Simulation summary

- SSeZr (space group P$\bar{3}$m1): B3LYP calculated smallest valence-to-conduction band gap at the same k-point 1.766 eV
- AlBGd$_{3}$ (space group Pm$\bar{3}$m): revPBE magnetic moment 4.4 μB/atom